Calculated properties

Formula; Symmetry; Case; Functional; Remark; Result; lab value
Hf1 Si4 Ta1; Pmma, no. 51; lattice fixed to that of TiTaSi4; DFT-LDA; -; "nearest-neighbor distance averaged over all atoms 2.480 Å; ⟨d⟩ from the Hf site to its 10 NNs 2.669 Å"; -
Cl3 I3 Ti2; Pm, no. 6; under uniaxial strain of +2.25% in the [010] direction; vdW-DF-cx; -; magnetic moment per atom 0.0 μB per atom; -
tetragonal lanthanum oxychloride; -; under biaxial strain of +3% in the (100) plane; DFT (PBE); doubtful; reciprocal of the direction-averaged inverse hole effective mass 1.083 m_e; -
α-yttrium trialuminide; -; under biaxial strain of -2.4% in the (0001) plane; DFT (PBEsol); doubtful; energy difference ΔE with respect to the unstrained lattice 11.12 meV atom⁻¹; -
O6 Pb1 Sr1 Ti2; Amm2, no. 38; lattice fixed to that of BaSrTi2O6; hybrid DFT (HSE06); -; calculated band gap 3.6 eV; Pb0.5Sr0.5TiO3 (alloy): optical gap 3.55 eV (film)
Ge1 N4 Si1 Sn1; Pm, no. 6; uniaxial [100] strain of +1%, laterally clamped; PBE+D3(BJ); doubtful; reciprocal of the direction-averaged inverse hole effective mass 3.026 m_e; -
Cd1 F4 Mg1; Cmmm, no. 65; under biaxial strain of +0.5% in the (001) plane; DFT (PBEsol); -; "unit-cell edge length a 6.998 Å; b 7.004 Å; c lattice constant 3.227 Å; mass density 4.467 g/cc; nearest-neighbor distance averaged over all atoms 2.039 Å; shortest Cd–X distance (X in the first shell) 2.220 Å"; -
Ba1 Nb2 O6 Sn1; P4/mmm, no. 123; under biaxial strain of -2% in the (001) plane; DFT (PBEsol); -; "unit-cell edge length a 3.973 Å; c lattice constant 8.194 Å; mass density 6.904 g/cc; nearest-neighbor distance averaged over all atoms 2.164 Å; shortest Sn–X distance (X in the first shell) 2.810 Å; longest Sn–neighbour distance in the first coordination sphere 2.837 Å"; -
Mo1 Nb1 W1; Fmm2, no. 42; under biaxial strain of +2.4% in the (001) plane; DFT (PBEsol); -; average volume per atom 17 Å^3/atom; -
ZrWC2; R-3m; -; DFT (PBE); -; "density of states within about 0.2 eV of the Fermi energy 0.288 states/eV per atom; mean Fermi speed 5.919 10⁵ m/s"; -
Mg1 O5 Zn4; I-4m2, no. 119; under biaxial strain of +3% in the (110) plane; MACE-MPA-0 (machine-learned potential); -; average volume per atom 13 Å^3/atom; -
anatase TiO2; I41/amd; +2.4% biaxial strain in the (001) plane; GFN1-xTB (tight binding); doubtful; electron band mass 1.16 m_e; unstrained TiO2 (anatase, I41/amd): electron mass 1 m_e (approximate)